Calculated properties

Q: What does LDA give for Li2CdSb (space group Fm-3m, #225)?
A: The electronic DOS in a window of about ±0.2 eV centered on the Fermi energy is 0.250 states/eV per atom.

Q: What does r2SCAN give for substitutional zinc on the gold site (Zn(Au)) (9-fold site) in BaAu3Si (space group I4mm, #107) (substitution level 1/15)?
A: The electronic DOS in a window of about ±0.4 eV centered on the Fermi energy is 0.384 states/eV per atom.

Task: estimate the optB88-vdW result for substitutional nitrogen on the carbon site (N(C)) (site 3 of 4) in TaSi3C4 (space group P3m1, #156) (substitution level 1/16) (remark: doubtful: it includes the strain energy of another functional's geometry).
Answer: substitutional energy -1.12 eV

Task: estimate the PBEsol result for the Ti5MoMn6(001) surface (space group Immm, #71) (t_film = 18.7 Å).
Answer: E_vac − EF 4.65 eV

Task: estimate the LDA result for the BaPdAlSi2(100) surface (space group I-4m2, #119) (t_film = 6.4 Å).
Answer: electronic DOS in a window of about ±0.2 eV centered on the Fermi energy 0.570 states/eV per atom

Task: estimate the MACE-MPA-0 (machine-learned potential) result for a neutral Sc-on-Cu antisite in Ba3Sc2Cu2O5S2 (space group I4/mmm) (28-atom cell, from the pure elements).
Answer: E_form -1.13 eV

Task: estimate the PBE0 result for Al4GaN3As2 (space group P1, #1) (remark: doubtful: it includes the strain energy of another functional's geometry).
Answer: ΔH_mix relative to Ga5N3As2 (C2) and Al5N3As2 (C2) 16.43 meV per atom

Q: What does MACE-MPA-0 (machine-learned potential) give for a neutral missing molybdenum atom (v(Mo)) in ordered W0.5Mo0.5Ru2Ir (space group Amm2, #38) (relative to the pure elements, supercell of 32 atoms)?
A: The E_form is 3.29 eV.

Task: estimate the r2SCAN result for a neutral Sn-on-Rh antisite (9-fold site) in HfRhSn (space group P-62c) (36-atom cell, from the pure elements).
Answer: E_form 4.60 eV

Q: What does r2SCAN give for the (11-20) surface of HgPbO3 (space group R-3) (11.6 Å film)?
A: The computed bandgap is 0.31 eV.

Task: estimate the SevenNet-l3i5 (machine-learned potential) result for substitutional tin on the antimony site (Sn(Sb)) in Mn2Ni9Sb (space group P4/mmm, #123) (substitution level 1/4).
Answer: substitutional energy -0.19 eV

Q: What does r²SCAN+SOC give for the GaAl2As3(100) surface (space group Pmn2_1, #31) (t_film = 10.0 Å)?
A: The conduction band minimum below the vacuum level is 4.35 eV.